First-principles data

[DFT (LDA)] Ca4AsSe2Cl in I4/mmm: mean atomic volume = 24.1 Å^3/atom